At the PET-OMAD-S (machine-learned potential) level, ordered Zr0.5Ti0.5GeSi in C2, #5 shows a shear modulus (Hill average) of 83.35 GPa and a Young's modulus (Hill average) of 203.2 GPa.